compound & system & method & remark & result \\
\hline
vapor-phase conversion of GaH₂(CH₃) and BH₃ into GaH₃ and BH₂CH₃ by exchange of ligands & - & PBE0-D3(BJ)//ωB97X-D3(BJ) & not checked against measurements & enthalpy change of the reaction at 298 K -26.1 kJ/mol \\
gas-phase formation of Mo(CH₃O)₃Cl₂ and HCl from Mo(CH₃O)₂Cl₃ and CH₃OH by protonolysis & - & PW6B95-D3(BJ)//ωB97X-D3(BJ) & the same calculation in ωB97M-V missed its lab check on transition metals' reaction enthalpies & enthalpy change of the reaction at 298 K 9.2 kJ/mol \\
Pt(CH₃)₂(cod)(g) + Al(C₂H₅)₃(g) → Pt(C₂H₅)(CH₃)(cod)(g) + Al(C₂H₅)₂(CH₃)(g) & cod: 1,5-cyclooctadiene & PW6B95-D3(BJ)//ωB97X-D3(BJ) & not checked against measurements & enthalpy change of the reaction at 298 K -9.1 kJ/mol \\
oxidative-addition pathway from Ir(acac)(CO) + GeH₄ to IrH(GeH₃)(acac)(CO) in the gas phase & acac: acetylacetonate & ωB97M-V//ωB97X-D3(BJ) & this method missed its lab check on transition metals' reaction enthalpies & enthalpy change of the reaction at 298 K -234.1 kJ/mol; Gibbs free energy change for the reaction at 100 °C and 1 bar -181.3 kJ/mol; Gibbs free energy change for the reaction at 200 °C and 1 bar -166.5 kJ/mol; Gibbs free energy change for the reaction at 300 °C and 1 bar -151.9 kJ/mol; Gibbs free energy change for the reaction at 400 °C and 1 bar -137.3 kJ/mol \\
vapor-phase conversion of NbHCl₄ and BH₃ into NbH₂Cl₃ and BH₂Cl by exchange of ligands & - & CCSD(T)//ωB97X-D3(BJ) & not checked against measurements & enthalpy change of the reaction at 298 K 31.1 kJ/mol \\
gas-phase ligand exchange via proton transfer RhCl(PF₃)₂ + HN(CH₃)₂ → Rh(N(CH₃)₂)(PF₃)₂ + HCl & - & PW6B95-D3(BJ)//ωB97X-D3(BJ) & the same calculation in ωB97M-V missed its lab check on transition metals' reaction enthalpies & enthalpy change of the reaction at 298 K 66.8 kJ/mol \\
the gas-phase protolysis TaHCl4 + H2 → TaH2Cl3 + HCl & - & r2SCAN-D4//ωB97X-D3(BJ) & the same calculation in ωB97M-V missed its lab check on transition metals' reaction enthalpies & enthalpy change of the reaction at 298 K 143.3 kJ/mol \\
vapor-phase conversion of WHCl₄ and SiH₄ into WH₂Cl₃ and SiH₃Cl by exchange of ligands & - & r2SCAN-D4//ωB97X-D3(BJ) & not checked against measurements; a structure keeps a stray imaginary mode; strong spin-orbit coupling is left out & enthalpy change of the reaction at 298 K -0.9 kJ/mol \\
gas-phase silyl group transfer between HfI₄ and SiHCl₃ producing Hf(SiCl₃)I₃ and HI & - & PW6B95-D3(BJ)//ωB97X-D3(BJ) & not checked against measurements; an atom bridges the metal and another atom in the product & enthalpy change of the reaction at 298 K 169.1 kJ/mol \\
the gas-phase protolysis NbBr5 + (CH3)2NNH2 → Nb(CH3N(CH3)NH)Br4 + HBr & - & PW6B95-D3(BJ)//ωB97X-D3(BJ) & the same calculation in ωB97M-V missed its lab check on transition metals' reaction enthalpies & enthalpy change of the reaction at 298 K -34.1 kJ/mol \\
gas-phase ligand exchange Co(Me-amd)2 + SiH2Cl2 → Co(Me-amd)Cl + SiH2ClN(C(CH3)(NCH3))(CH3) & Me-amd: N,N'-dimethylacetamidinate & PBE0-D3(BJ)//ωB97X-D3(BJ) & not checked against measurements & enthalpy change of the reaction at 298 K -27.1 kJ/mol \\
gas-phase oxidative addition of SiH₂Cl₂ to the N,N'-dimethylacetamidinate complex Rh(Me-amd)(CO), forming Rh(Me-amd)(SiH₂Cl)Cl(CO) & Me-amd: N,N'-dimethylacetamidinate & PW6B95-D3(BJ)//ωB97X-D3(BJ) & the same calculation in ωB97M-V missed its lab check on transition metals' reaction enthalpies & enthalpy change of the reaction at 298 K -135.9 kJ/mol \\
gas-phase silylation Rh(hfac)(CO)2 + SiH2Cl2 → Rh(SiHCl2)(CO)2 + Hhfac & Hhfac: hexafluoroacetylacetone (enol), hfac: hexafluoroacetylacetonate & PBE0-D3(BJ)//ωB97X-D3(BJ) & not checked against measurements; an atom bridges the metal and another atom in the product & enthalpy change of the reaction at 298 K 84.1 kJ/mol \\
gas-phase insertion Mo((CH3)3CN)2Cl2 + SiF2 → Mo((CH3)3CN)2(SiClF2)Cl & - & PW6B95-D3(BJ)//ωB97X-D3(BJ) & the same calculation in ωB97M-V missed its lab check on transition metals' reaction enthalpies & enthalpy change of the reaction at 298 K -153.4 kJ/mol \\
abstraction PtF₆(g) + SiCl₃(g) → PtF₅(g) + SiCl₃F(g) & - & PW6B95-D3(BJ)//ωB97X-D3(BJ) & the same calculation in ωB97M-V missed its lab check on transition metals' reaction enthalpies; strong spin-orbit coupling is left out & enthalpy change of the reaction at 298 K -440.4 kJ/mol \\
gas-phase formation of Ta(NH₂)₄Cl and HCl from Ta(NH₂)₃Cl₂ and NH₃ by protonolysis & - & PBE0-D3(BJ)//ωB97X-D3(BJ) & the same calculation in ωB97M-V missed its lab check on transition metals' reaction enthalpies & enthalpy change of the reaction at 298 K 72.2 kJ/mol \\